Simulation summary

Ti2Ni5Cu (#139) | DFT (r2SCAN) | states at the Fermi level per eV per atom of its element (Ti 3d) 2.10 | states at the Fermi level per eV per atom of its element (Ni 3d) 0.59 | states at the Fermi level per eV per atom of its element (Cu 3d) 0.34
Y3Pd4Sn4 (#71) | DFT (r2SCAN) | states at the Fermi level per eV per atom of its element (Y 4d) 0.76 | states at the Fermi level per eV per atom of its element (Pd 4d) 0.40 | states at the Fermi level per eV per atom of its element (Sn 5s) 0.030 | states at the Fermi level per eV per atom of its element (Sn 5p) 0.60
Sr3Ga2SbO9 (#164) | DFT (r2SCAN) | states at the Fermi level per eV per atom of its element (Sr 4d) 0.023 | states at the Fermi level per eV per atom of its element (Ga 4s) 0.00 | states at the Fermi level per eV per atom of its element (Ga 4p) 0.004 | states at the Fermi level per eV per atom of its element (Sb 5s) 0.00 | states at the Fermi level per eV per atom of its element (Sb 5p) 0.002 | states at the Fermi level per eV per atom of its element (O 2p) 0.36
Co4RhIr (#216) | DFT (r2SCAN) | states at the Fermi level per eV per atom of its element (Co 3d) 0.57 | states at the Fermi level per eV per atom of its element (Rh 4d) 0.55 | states at the Fermi level per eV per atom of its element (Ir 5d) 0.47
MnCoIr6 (#123) | DFT (r2SCAN) | states at the Fermi level per eV per atom of its element (Mn 3d) 0.55 | states at the Fermi level per eV per atom of its element (Co 3d) 0.77 | states at the Fermi level per eV per atom of its element (Ir 5d) 0.80
Ba2YGeS5 (#36) | r2SCAN+rVV10 | states at the Fermi level per eV per atom of its element (Ba 5d) 0.006 | states at the Fermi level per eV per atom of its element (Y 4d) 0.013 | states at the Fermi level per eV per atom of its element (Ge 4s) 0.099 | states at the Fermi level per eV per atom of its element (Ge 4p) 0.055 | states at the Fermi level per eV per atom of its element (S 3p) 0.026
EuHfRh2 (P4/mmm) | DFT (r2SCAN) | states at the Fermi level per eV per atom of its element (Eu 5d) 0.30 | states at the Fermi level per eV per atom of its element (Eu 4f) 0.71 | states at the Fermi level per eV per atom of its element (Hf 5d) 0.28 | states at the Fermi level per eV per atom of its element (Rh 4d) 0.33
Y3GaTe2 (Immm) | r2SCAN+rVV10 | states at the Fermi level per eV per atom of its element (Y 4d) 0.31 | states at the Fermi level per eV per atom of its element (Ga 4s) 0.002 | states at the Fermi level per eV per atom of its element (Ga 4p) 0.44 | states at the Fermi level per eV per atom of its element (Te 5s) 0.002 | states at the Fermi level per eV per atom of its element (Te 5p) 0.041